Calculated properties

compound	symmetry	system	method	remark	result
C2H10N2O6P2Zn2	No. 14	sulfur dopant on an oxygen site, 4e site (0.01, 0.67, 0.5)	r²SCAN+rVV10 with HSE06 band edges	-	0–0 transition energy for electron capture starting from charge state +1 5.97 eV; lattice relaxation energy for electron capture by the +1 charge state 0.84 eV; ⟨ħω⟩ (e⁻ capture, initial q = +1) 83 meV; classical activation energy for non-radiative electron capture by a centre of charge +1 7.78 eV; luminescence band maximum for radiative capture of an electron by the defect with charge +1 5.12 eV; emission bandwidth at room temperature for electron capture by a center of charge +1 0.65 eV
Sr2(CN2)Cl2	C2/m	interstitial Cl	r²SCAN with HSE06 band edges	further charges may be stable	0–0 transition energy for electron capture starting from charge state 0 4.32 eV; lattice relaxation energy for electron capture by the 0 charge state 0.87 eV; ⟨ħω⟩ (e⁻ capture, initial q = 0) 54 meV; lower limit on the Huang–Rhys factor for electron capture by a center of charge 0 16.3; classical activation energy for non-radiative electron capture by a centre of charge 0 3.39 eV; luminescence band maximum for radiative capture of an electron by the defect with charge 0 3.44 eV